trigonal Ge<sub>2</sub>Si in P3m1, no. 156 was studied in PBEsol, where its volume equals 21.7 Å3/atom. orthorhombic Cr<sub>4</sub>N in Cmmm, no. 65 was studied in HSE06, where its volume equals 10.1 Å3/atom.